Simulation summary

Formula; System; Theory; Remark; Result
Si-I; Au–Se complex (AuSi–SeSi), charge 0, spin 1/2, about Cs symmetry, nucleus: Si with 4 Si at 2.36 to 2.37 Å, 3.79 Å from the atom with the most spin, mean of 2 alike; HSE06; "sensitive to the k-mesh; the isotropic part lacks core polarization"; "²⁹Si principal hyperfine coupling constant (smallest in magnitude) -20.1 MHz; ²⁹Si principal hyperfine coupling constant (intermediate in magnitude) -21.8 MHz; ²⁹Si principal hyperfine coupling constant of largest magnitude -32.8 MHz"
amorphous Zr2Al2O7 network; reaction Zr-O + NH3 → Zr-NH2 + H-O of one molecule with one Zr-O bond, at one 2.17 Å bond picked for a low transition state, with the attacked Zr bonded to 7 O, and the leaving O to 1 Al and 2 Zr at angles of 99° and 138° to the bond, with the molecule beside it, before it reacts; r²SCAN+rVV10; a learned potential made the glass; "interatomic distance from the attacked Zr center to the leaving-group O 2.19 Å; interatomic distance from the attacked Zr center to the N of the reacting molecule 2.37 Å; distance between the N of the molecule and the transferred H 1.02 Å; interatomic distance between the departing O and the migrating H 2.34 Å"
interstitial O near the interface of HfO2 on Si(001); 0.5 Å into the amorphous HfO2 from interface 1, the upper (001) face of Si against HfO2, bonded to 1 Hf + 2 Si at charge 0, bonded to 1 Hf + 1 Si at charge -2; HSE06; "one site in one model; one charge is only metastable; its rebonding leaves an atom further out short of a bond; the defect moves or rebonds away from this site; not converged with the cell's size; this method missed its lab check"; "E_t − E_v (0/-1), Si 3.89 eV; E_c − E(0/-1), Si -2.76 eV; (0/-1) charge transition level above the VBM of amorphous HfO2 6.08 eV; CTL (0/-1) depth below the a-HfO2 CBM -0.52 eV"
non-crystalline In–Ga–Zn oxide with [In]:[Ga]:[Zn] = 2:1:3; "O atom (bonded to 3 In and 1 Zn; 3.33 Å from the defect) at an O vacancy holding one H (charge +1; as H on metal; the missing O was bonded to 1 Ga and 2 Zn; nearest metals Ga at 1.8 Å, Zn at 1.9 Å, Zn at 2.1 Å, Zn at 2.9 Å and Ga at 3.3 Å)"; r2SCAN; "not checked against measurements; a learned potential made the glass; without the cell's charged background, about 0.2 eV higher per unit of positive charge; with the core hole its sign may differ"; "O 1s binding energy shift in the initial-state approximation, relative to the O mean in the pristine film -0.48 eV; ΔE_B(O 1s, initial state) with respect to the same site in the defect-free cell -0.26 eV"